DFT results

Formula, Case, Theory, Remark, Result
normal Si-O bond in the near-interface region of SiO2 on Si-strained Si0.75Ge0.25(001), "0.8 Å into the amorphous SiO2 from interface 1, total charge 0, reaction: among the atoms of Si-O + HCl, a step that breaks Cl-H and forms Si-Cl and O-H", HISS, one path at one site in one model; not checked against measurements, energy change from the isolated neutral site and gaseous HCl to the initial state 0.74 eV; energy change from the isolated neutral site and gaseous HCl to the final state 2.04 eV
pristine GaN(10-10), "etch step PF3(g) → F (on 1 Ga) + PF2 (on 1 Ga and 1 N), with the surface's Ga-N formed, and Ga-N parted (PF3 breaking its P-F bond), 0.99 nm² supercell", r²SCAN+rVV10, the saddle covers only a later part of the step; charges from the smooth valence density, QTAIM charge of the reacting Ga atom in the transition state 1.59 e; QTAIM charge of the reacting N atom in the transition state -1.84 e; QTAIM charge of the reacting P atom in the transition state 2.90 e; QTAIM charge of the reacting F atom in the transition state -0.81 e
a free-standing (110) film of 4 cation layers cut from rutile (P42/mnm) SnO2, "2×1 cell, with 1 × (O replaced by 2 F) on each face per 43 Å² cell", one-shot HSE06 on r²SCAN+rVV10 orbitals and geometries, not checked against measurements; the k-mesh can miss a band edge, E_vac − E_CBM(bulk) averaged over both faces 7.12 eV
vacant oxygen site near the boundary between amorphous SiO2 and the (-201) face of β-phase Ga2O3, "5.1 Å into the amorphous SiO2 from interface 1, total charge 0, reaction: Si-Si + a free H atom → Si• + H-Si, or a bridge of H", r²SCAN+rVV10, one path at one site in one model; not checked against measurements, "ETS relative to the isolated neutral site and a free H atom -0.04 eV; relative energy of the final state, neutral site plus free H atom as reference -1.32 eV"